[r2SCAN] NbNiGe(210) [Pnma], spin-restricted: vacuum work function = 4.58 eV
[r2SCAN with spin-orbit coupling in second variation] LaMnSbO6 [P312]: orbital magnetic moment of the most magnetic atom (r2SCAN) = -0.018 μB
[r2SCAN+U] V3MoO6 [R-3]: volume per atom = 10.6 Å³/atom
[diffusion Monte Carlo on cohesion (with LDA's fixed nodes, against r2SCAN)] KCaP [P4/nmm]: cohesive energy correction ΔE_coh from diffusion quantum Monte Carlo = -0.13 eV atom⁻¹